[transition-state theory on HSE06-D3(BJ)//r2SCAN+rVV10] α-cristobalite SiO2(101) with a surface NH2 density of 4.9 nm⁻², reaction N-H* + GaMe3 → N-GaMe2* + CH4 (first ligand exchange), cell area 1.63 nm² (remark: r2SCAN+rVV10 missed its lab check on barriers; the surface is metastable, as it has a lower form): log10 of the rate constant of crossing the barrier in s⁻¹ (from the adsorbed state, 400 °C) = 2.6
[transition-state theory on r2SCAN+rVV10] (100) surface of Si0.5Ge0.5 whose dimers each carry OH on silicon and H on germanium, on alternate sides of the row, etch step (*Ge)2(*GeH)Si(OH) + H2O(g) + H2O(g) → (*Ge)2Si(OH)2 + *GeH2 + H2O(g) (H2O breaking the Si-Ge dimer bond, with a second H2O as the proton's relay), attack on the 2.46 Å bond of the Si with pre-reaction bonds to O (1.66 Å) and Ge (2.39, 2.39, 2.46 Å), in a cell of 1.22 nm² (remark: this method missed its lab check on barriers; a higher saddle may lie on the way; one random arrangement of the alloy): log10 of the rate constant of crossing the barrier in s⁻¹ (from the adsorbed state, 25 °C) = -5.8, log10 of the rate constant of crossing the barrier in s⁻¹ (from the adsorbed state, 250 °C) = 1.2, log10 of the rate constant of crossing the barrier in s⁻¹ (from the adsorbed state, 600 °C) = 4.9
[transition-state theory on HSE06-D3(BJ)//r2SCAN+rVV10 with a ωB97M-V cluster correction] Ge(100)-(2×1), with one H on each dimer atom, etch step (*Ge)GeF3 → *GeF + GeF2(g) (GeF2 leaving; once the site has reacted with 2 HF), 1.28 nm² cell (remark: r2SCAN+rVV10 missed its lab check on barriers): log10 of the rate constant of crossing the barrier in s⁻¹ (25 °C) = -4.0, log10 of the rate constant of crossing the barrier in s⁻¹ (250 °C) = 3.5, log10 of the rate constant of crossing the barrier in s⁻¹ (600 °C) = 7.5
[transition-state theory on RPBE//r2SCAN+rVV10] 2×1-reconstructed Si(001) with rebonded SB steps, otherwise H-terminated, reaction SiH2CH3* + H* → SiH2* + CH4(g) (elimination from an adsorbed fragment; the group's CH3 leaves with the other site's H) at two neighbouring rebonded atoms at a step's foot (Si-SiH2CH3 and Si-H), 4.73 nm² supercell (remark: not checked against measurements): log10 of the rate constant of crossing the barrier in s⁻¹ (from the start of the path, 400 °C) = -8.5, log10 of the rate constant of crossing the barrier in s⁻¹ (from the start of the path, 600 °C) = -3.6, log10 of the rate constant of crossing the barrier in s⁻¹ (from the start of the path, 800 °C) = -0.5, log10 of the rate constant of crossing the barrier in s⁻¹ (from the start of the path, 1000 °C) = 1.6
[transition-state theory on HSE06-D3(BJ)//r2SCAN+rVV10 with a ωB97M-V cluster correction] β-Si3N4(0001) terminated with 6.0 NH2 and 6.0 NH groups per nm², reaction N-H* + Si(OMe)4 → N-Si(OMe)3* + MeOH (first ligand exchange), cell area 1.50 nm² (remark: r2SCAN+rVV10 missed its lab check on barriers; a higher saddle may lie on the way): log10 of the rate constant of crossing the barrier in s⁻¹ (from the adsorbed state, 100 °C) = -2.4, log10 of the rate constant of crossing the barrier in s⁻¹ (from the adsorbed state, 200 °C) = 0.7, log10 of the rate constant of crossing the barrier in s⁻¹ (from the adsorbed state, 300 °C) = 2.7, log10 of the rate constant of crossing the barrier in s⁻¹ (from the adsorbed state, 400 °C) = 4.2